[HISS] V_O + H near the interface of a-SiO2 on a-InGaZnO4 (model 2), 2.3 Å from interface 1 on the amorphous InGaZnO4 side (remark: one site in one model; not checked against measurements): Eb(H) at constant q = +1 (vs. free H atom, Eb > 0 means bound) = 3.39 eV